DFT results

a-InGaZnO4 (low density, 5.53 g/cc), O atom (bonded to 2 Ga and 1 Zn; 3.79 Å from the defect) at an O vacancy (charge +2; the missing O was bonded to 1 In, 1 Ga and 1 Zn; nearest metals Zn at 2.4 Å, In at 2.5 Å, Ga at 2.7 Å, Zn at 3.0 Å and In at 3.2 Å) | DFT-r2SCAN (remark: such values missed their lab check; a learned potential made the glass) | ¹⁷O QCC (C_Q): 5.44 MHz | quadrupolar asymmetry: 0.56
cubic NiAl (Pm-3m, no. 221), in shear on (110) along [1-11], other stresses relaxed | DFT-r2SCAN | Ni–Ni distance for the most elongated Ni–Ni neighbor pair under 17.5% shear strain: 3.204 Å | Ni–Ni distance for the most elongated Ni–Ni neighbor pair under 21% shear strain: 3.278 Å | Ni–Ni distance for the most elongated Ni–Ni neighbor pair under 24.5% shear strain: 3.349 Å | Ni–Ni distance for the most elongated Ni–Ni neighbor pair under 28% shear strain: 3.418 Å | Ni–Ni distance for the most elongated Ni–Ni neighbor pair under 28.9% shear strain: 3.434 Å | Ni–Ni distance for the most elongated Ni–Ni neighbor pair under 29.8% shear strain: 3.451 Å
gas-phase reaction NiCl2(cod) → NiCl2 + cod, cod: 1,5-cyclooctadiene | CCSD(T)//PBE0-D3(BJ) (remark: not checked against measurements; a ground state's spin is unsure; the program warned about an electronic state) | bond dissociation enthalpy (BDE) at 298 K: 149.8 kJ mol⁻¹
amorphous indium-gallium oxide (1:2 In:Ga), Ga atom (bonded to 5 O; 2.61 Å from the defect) at an O vacancy (charge +2; the missing O was bonded to 1 In and 2 Ga; nearest metals Ga at 2.1 Å, In at 2.1 Å, Ga at 2.2 Å, Ga at 2.6 Å and Ga at 3.4 Å) | HSE06 on r²SCAN geometries (remark: such values missed their lab check; a learned potential made the glass; includes a lasting rearrangement of the glass; the sign means little, as η is near 1) | ⁷¹Ga quadrupolar coupling constant C_Q: -6.4 MHz